Calculations on Co3Mg2P (space group R-3m) with r²SCAN yield a Co 3d electron count per atom (filled states) of 8.0, a band center ε_3d − E_F of occupied Co states of -1.90 eV, a P 3p electron count per atom (filled states) of 4.0 and a band center ε_3p − E_F of occupied P states of -5.30 eV.
Calculations on C21H14ClFO2 (space group P-1) with r2SCAN+rVV10 yield a Cl 3p electron count per atom (filled states) of 5.1, a band center ε_3p − E_VBM of occupied Cl states of -3.05 eV, a F 2p electron count per atom (filled states) of 5.3 and a band center ε_2p − E_VBM of occupied F states of -6.14 eV.
With r2SCAN+rVV10, we obtain for C4H6N8O8 (space group P2_1) a C 2p electron count per atom (filled states) of 2.6, a band center ε_2p − E_VBM of occupied C states of -5.99 eV, a H 1s electron count per atom (filled states) of 0.6, a band center ε_1s − E_VBM of occupied H states of -5.27 eV, an O 2p electron count per atom (filled states) of 4.4 and a band center ε_2p − E_VBM of occupied O states of -2.78 eV.
Calculations on CrNb3B7 (space group Cmcm) with r²SCAN yield a Nb 4d electron count per atom (filled states) of 4.1, a band center ε_4d − E_F of occupied Nb states of -4.07 eV, a Cr 3d electron count per atom (filled states) of 5.2, a band center ε_3d − E_F of occupied Cr states of -3.04 eV, a B 2p electron count per atom (filled states) of 2.5 and a band center ε_2p − E_F of occupied B states of -5.84 eV.
With r²SCAN, we obtain for ReLuBa2O6 (space group Fm-3m) a Re 5d electron count per atom (filled states) of 4.3, a band center ε_5d − E_F of occupied Re states of -4.96 eV, an O 2p electron count per atom (filled states) of 5.0 and a band center ε_2p − E_F of occupied O states of -4.48 eV.
With r²SCAN, we obtain for ScAgSrSe2S (space group Cmcm) an Ag 4d electron count per atom (filled states) of 9.7, a band center ε_4d − E_VBM of occupied Ag states of -4.19 eV, a Sc 3d electron count per atom (filled states) of 1.6, a Se 4p electron count per atom (filled states) of 5.0, a band center ε_4p − E_VBM of occupied Se states of -2.40 eV and a S 3p electron count per atom (filled states) of 5.1.
Calculations on K2Be2Si6O15 (space group Cmc21) with r²SCAN yield a K 3p electron count per atom (filled states) of 6.0, a band center ε_3p − E_VBM of occupied K states of -11.05 eV, a Si 3p electron count per atom (filled states) of 0.9, a band center ε_3p − E_VBM of occupied Si states of -4.78 eV, an O 2p electron count per atom (filled states) of 5.2 and a band center ε_2p − E_VBM of occupied O states of -2.89 eV.
With r²SCAN, we obtain for CoTb2Ge2 (space group C2/m) a Tb 5d electron count per atom (filled states) of 2.2, a band center ε_5d − E_F of occupied Tb states of -2.36 eV, a Co 3d electron count per atom (filled states) of 7.9, a band center ε_3d − E_F of occupied Co states of -1.76 eV, a Ge 4s electron count per atom (filled states) of 1.4 and a band center ε_4s − E_F of occupied Ge states of -8.81 eV.
Calculations on double perovskite TaLa2LiO6 with r²SCAN yield a La 5d electron count per atom (filled states) of 1.1, a band center ε_5d − E_VBM of occupied La states of -2.26 eV, a La 4f electron count per atom (filled states) of 0.2, a band center ε_4f − E_VBM of occupied La states of -1.28 eV, a Ta 5d electron count per atom (filled states) of 2.3 and a band center ε_5d − E_VBM of occupied Ta states of -3.14 eV.
With r²SCAN, we obtain for FeGeOS (space group Pca2_1) an O 2p electron count per atom (filled states) of 5.0, a band center ε_2p − E_VBM of occupied O states of -5.24 eV, a S 3p electron count per atom (filled states) of 4.9 and a band center ε_3p − E_VBM of occupied S states of -4.06 eV.
Calculations on GaIrRhZr (space group I-4m2) with r²SCAN yield a Zr 4d electron count per atom (filled states) of 2.9, a band center ε_4d − E_F of occupied Zr states of -3.36 eV, a Rh 4d electron count per atom (filled states) of 8.3, a band center ε_4d − E_F of occupied Rh states of -2.89 eV, an Ir 5d electron count per atom (filled states) of 8.0 and a band center ε_5d − E_F of occupied Ir states of -3.11 eV.
Calculations on Rb2Na3InBr6 (space group C2/m) with r2SCAN+rVV10 yield a Rb 4p electron count per atom (filled states) of 6.0, a band center ε_4p − E_VBM of occupied Rb states of -10.19 eV, an In 5s electron count per atom (filled states) of 1.9, a band center ε_5s − E_VBM of occupied In states of -2.43 eV, an In 5p electron count per atom (filled states) of 0.9 and a Br 4p electron count per atom (filled states) of 5.7.